Formula, Case, Method, Mean bond length ⟨r⟩ of the stretching bonds [angstrom], Longitudinal Cartesian force constant between the bonded atoms [eV/Å²], H···O hydrogen-bond length [angstrom]
α-cristobalite SiO2(101) with 4.9 single silanols per nm², "band of the O-H stretch of hydrogen-bonded OH bonded to Hf (one mode per cell) at the reacting site before the step O-Hf(C5H5)(NMe2)(OH)* + H2O → O-Hf(C5H5)(OH)2* + HNMe2 (earlier: HfCp(NMe2)3 binds at O-H and loses NMe2 as HNMe2, then H2O replaces the grafted group's NMe2 with OH, releasing HNMe2), 1.6 nm² cell", r2SCAN+rVV10, 0.968, 46.3, 2.02